First-principles data

Crystal, Space group, Case, Method, Remark, Electron band mass [m₀]
Mg3CdZn2O6, No. 8, (001) in-plane biaxial strain of -1%, LAK, -, 0.30
ordered Mg0.2Zn0.8Se0.6Te0.4, No. 160, fixed MgCd4Se3Te2 cell, DFT (PBEsol), doubtful: the gap is so narrow that the bands may be inverted, 0.06
ordered In0.75Al0.25As, No. 8, "-1.5% biaxial strain in (001), no Poisson relaxation", DFT (PBEsol), doubtful: the gap is so narrow that the bands may be inverted, 0.02
antifluorite lithium telluride, -, pressure: 2 GPa, PW91, -, 0.35